Calculations on WSiGe in P4/mmm, #123 (1/1 SL) with SevenNet-0 (machine-learned potential) yield a G_Hill of 49.06 GPa, a Hill Young's modulus EH of 134.6 GPa, a polycrystalline Poisson's ratio ν (Hill average) of 0.371, a vL (polycrystal) of 4.718 km/s, an aggregate shear-wave velocity VS of 2.134 km/s and a Debye temperature derived from elastic moduli of 293.0 K.